Calculated properties

1. (011)-oriented CsZnScTe3 surface (space group Cmcm): DFT-r2SCAN surface energy σ 0.3 J/m²
2. (010)-oriented Fe4As5Te3 surface (space group P1): DFT-r2SCAN surface energy σ 0.9 J/m²
3. (100)-oriented RhPd3ZnIn3 surface (space group P4/nmm): DFT-r2SCAN surface energy σ 1.0 J/m²
4. (110)-oriented Be3Hg2Si5As10 surface (space group I-4): r2SCAN+rVV10 (remark: may be polar) surface energy σ 1.1 J/m²
5. KSrCa3Co8GaGe7 (space group I4mm), (001) surface: r2SCAN+rVV10 surface energy σ 0.2 J/m²
6. (0001)-oriented Ta2AlC MAX phase surface: DFT-r2SCAN surface energy σ 2.6 J/m²
7. (001)-oriented TmV17B36 surface (space group Pmmm): DFT-r2SCAN surface energy σ 2.6 J/m²
8. (001)-oriented Cu2B2O3I2 surface (space group C2): DFT-r2SCAN surface energy σ 0.0 J/m²
9. NaLiTlMgSbSe4 (space group P63mc), (0001) surface: DFT-r2SCAN (remark: may be polar) surface energy σ 0.2 J/m²
10. (101)-oriented PdPtIn2 surface (space group Cmcm): DFT-r2SCAN surface energy σ 0.9 J/m²
11. (201)-oriented Ca2BeZn3P4 surface (space group P2_1/m): DFT-r2SCAN surface energy σ 0.8 J/m²
12. (211)-oriented Mg2HgAs2 surface (space group Ibca): DFT-r2SCAN (remark: may be polar) surface energy σ 0.6 J/m²
13. YN (space group P63/mmc), (0001) surface: DFT-r2SCAN surface energy σ 1.0 J/m²
14. (210)-oriented Hf2Sn surface (space group Pnma): DFT-r2SCAN surface energy σ 1.5 J/m²
15. Zr3Sb2N2 (space group R-3m), (0001) surface: DFT-r2SCAN surface energy σ 0.0 J/m²
16. MnSiO3 (space group P21/c), (010) surface: r2SCAN+U surface energy σ 0.9 J/m²